First-principles data

Calculations on Mo3Co3Pt2 (Pmm2) with EAM (force field) yield a volume of 14.4 Å^3/atom. Calculations on Hg2Al3 (P-3m1) with HSE06 yield a volume of 21.2 Å^3/atom. With BEEF-vdW, we obtain for AgNaIn2Te4 (Amm2) a volume of 38.0 Å^3/atom. Calculations on rhombohedral Y$_4$Ti$_3$O$_{12}$ (R$\bar{3}$, #148) with PBEsol yield a volume of 11.1 Å^3/atom.